DFT results

Compound & Symmetry & Functional & Remark & Enthalpy of mixing ΔH$_{mix}$ from the Fm$\bar{3}$m end members CdTe and ZnTe [meV per atom] \\
\hline
ordered Zn$_{0.75}$Cd$_{0.25}$Te & Pm$\bar{3}$m, cubic & GGA-PBE & doubtful: it includes the strain energy of another functional's geometry & 24.61 \\